Simulation summary

Q: What does GGA-PBEsol give for Hg$_{5}$S$_{2}$Se$_{3}$ (space group I$\bar{4}$m2)?
A: The volume is 27 Å³/atom.

Q: What does GGA-PBEsol give for Ta2AlGaB2 (space group Pm) (remark: doubtful: it relaxed to a cell whose proportions differ from the given one's by over 8%)?
A: The density of states within about 0.4 eV of the Fermi level is 0.365 states/eV per atom, the highest zone-centre vibration of the computed cell is 815.2 cm⁻¹ and the energy of mixing from TaAlB and TaGaB in the Cmcm structure is -5.361 meV/atom.

Q: What does r²SCAN-L give for Mg$_{2}$Cu$_{3}$S$_{4}$Te (space group R3m) (under uniaxial strain of +1.5% in the [0001] direction)?
A: The density of states within about 0.2 eV of the Fermi level is 0.668 states/eV per atom.

Task: estimate the HSE06 hybrid DFT result for Co$_{2}$Si (dicobalt silicide) (space group Fm$\bar{3}$m).
Answer: density of states within about 0.2 eV of the Fermi level 0.510 states/eV per atom, spin polarisation near the Fermi level -68.88 % and largest spin moment on one atom 0.751 μB

Task: estimate the GGA-PBEsol result for chalcopyrite cadmium germanium arsenide (shear strain of +2.4% between the [001] and [110] directions).
Answer: energy relative to the unstrained cell 1.721 meV/atom and shear stress 0.923 GPa

Task: estimate the PBEsol+D3 result for gamma-indium monoselenide (-1.2% (0001) biaxial strain).
Answer: calculated band gap 0.5 eV
Experimentally, unstrained InSe (γ, R3m) has a band gap of 1.26 eV (single crystal, 300 K, direct).

Task: estimate the GGA-PBEsol result for the Fe-Co-Ni compound Fe$_{2}$Co$_{3}$Ni (space group P4mm) (remark: without LO-TO splitting).
Answer: top optical phonon 318 cm-1

Task: estimate the HSE06 hybrid DFT result for molybdenum vanadium carbide (Mo$_{2}$VC$_{2}$) (space group R$\bar{3}$m).
Answer: volume 11 Å³/atom

Q: What does GGA-PBEsol give for Y2SiTe (space group I41/amd)?
A: The density of states within about 0.2 eV of the Fermi level is 0.206 states/eV per atom, the shear modulus (Hill average) is 40.27 GPa, the Young's modulus (Hill average) is 100.9 GPa, the elastic constant C11 is 176.3 GPa, the elastic constant C12 is 15.94 GPa and the elastic constant C13 is 17.60 GPa.

Q: What does r2SCAN meta-GGA give for BaGaBi (space group P3m1)?
A: The elastic constant C33 is 47.37 GPa, the elastic constant C44 is 27.69 GPa, the Poisson's ratio (Hill average) is 0.268, the longitudinal speed of sound in a polycrystal is 2.988 km/s, the transverse speed of sound in a polycrystal is 1.681 km/s and the elastic Debye temperature is 171.9 K.

Task: estimate the vdW-DF-cx result for cobalt tin germanide (Co$_{2}$SnGe$_{2}$) (space group P$\bar{3}$m1) (lattice parameters set to Co$_{2}$GaGe$_{2}$ values).
Answer: density of states within about 0.2 eV of the Fermi level 0.459 states/eV per atom

Q: What does GGA-PBEsol give for titanium rhodium germanide (TiRh$_{2}$Ge$_{2}$) (space group I4/mmm)?
A: The lowest optical phonon at the zone centre (negative if imaginary) is 86.73 cm⁻¹.